Ir₂CuSn₄ (space group R3̄m, no. 166)
functional: r2SCAN meta-GGA
n(Sn 5p) per atom summed over filled states: 2.5
mean energy of the filled tin 5p states measured from the Fermi level: -3.64 eV

Cs₃AuSn₄ (space group Pmmn, no. 59)
functional: r2SCAN meta-GGA
n(Sn 5p) per atom summed over filled states: 2.9
barycentre of the filled part of the Sn 5p band referenced to the valence band edge Ev: -1.54 eV